Compound & Symmetry & System & Functional & Electron affinity [eV] \\
\hline
VSn2Se6 & C2/m, No. 12 & nanosheet, 2-layer slab & r²SCAN+D3(BJ) & 5.8 \\